Simulation summary

- tetragonal MnPdLaGe2 [I-4m2], -1% biaxial strain in the (110) plane: GAM magnetic moment per atom 0.83 Bohr magnetons per atom
- orthorhombic Zn3HgSeTeS2 [Pmm2]: WC (remark: doubtful: it includes the strain energy of another functional's geometry) formation energy referenced to the Pmm2 phases of HgZn3SeTe3 and HgZn3SeS3 19.01 meV/atom
- tetragonal AgPtZn2 [P4/mmm]: r²SCAN room-temperature resistivity 5.2 μΩ·cm
- cubic W4ZrSc [F-43m], -0.75% biaxial strain in the (111) plane: PET-OMAD-S (machine-learned potential) total energy per atom referenced to zero strain 2.093 meV/atom, mean biaxial stress (tension positive) -2.452 GPa